DFT results

orthorhombic Al6InMgBa2 in C222, No. 21
functional: PBEsol
average volume per atom: 24.3 A^3/atom

orthorhombic Sn2CdPb3Te6 in Amm2, No. 38
functional: r2SCAN
average volume per atom: 33.1 A^3/atom